Simulation summary

Co3NiSi8 (R-3m, rhombohedral), -2% uniaxial deformation along [1-100]
functional: GFN1-xTB (tight binding)
E_strained − E_unstrained: 2.121 meV per atom
uniaxial stress (tension positive): -2.470 GPa

Ba2SrTi3O9 (Pm, monoclinic)
functional: rigid-ion Morse (force field)
remark: doubtful
lowest optical-branch frequency at the BZ center (negative for an imaginary mode): 101.7 cm⁻¹

B2 TiCo (Pm-3m, cubic)
functional: SCAN
atomic volume: 13.3 Å3/atom

Mg2SbTe2 (P63/mmc, hexagonal)
functional: PET-OMAD-S (machine-learned potential)
remark: doubtful: it includes the strain energy of another functional's geometry
enthalpy of formation: -0.30 eV/atom

BaAl2SnO6 (R32, rhombohedral)
functional: vdW-DF
calculated bandgap energy: 0.41 eV

Pb3C2Ge (P3m1, trigonal)
functional: PBEsol
a: 3.694 Å
unit-cell parameter c: 22.21 Å
calculated density: 9.087 g cm⁻³
mean NN distance: 2.427 Å
minimum first-shell distance around Pb: 2.271 Å
maximum first-shell bond length around lead: 3.135 Å

W3Mo2Si10 (Fmmm), +3% uniaxial strain along [100]
functional: PBEsol
atomic volume: 13.6 Å3/atom

SnH4 (Cmcm, orthorhombic)
functional: LDA
electronic DOS in a window of about ±0.2 eV centered on the Fermi energy: 0.135 states/eV per atom